monoclinic Cu2InScO4 (No. 12), on the lattice of Cu2InAlO4 by PBEsol -> computed minimum direct band gap 1.600 eV